First-principles data

Co3NiSi8 in Pm-3m was studied in PBE, where its DOS within ~0.4 eV of EF equals 0.303 states/eV per atom. Within AM05, Zr2Fe3Ge in P63/mmc (+3% uniaxial strain parallel to [0001]) is found to have a DOS within ~0.4 eV of EF of 0.669 states/eV per atom, a spin polarization near EF of -5.54 % and a maximum site-projected spin moment of 1.712 μ_B. Nb2WMoO8 in Pmmm was studied in PBEsol, where its DOS within ~0.4 eV of EF equals 0.465 states/eV per atom. NbW2ReS8 in Pmm2 (biaxial ε∥ = -2.4%, (010) plane) was studied in GFN1-xTB (tight binding) (remark: doubtful: it relaxed to a cell whose proportions differ from the given one's by over 8%), where its DOS within ~0.4 eV of EF equals 0.462 states/eV per atom, its strain-induced change in total energy equals 10.69 meV per atom and its ⟨σ∥⟩ (tension positive) equals -4.394 GPa.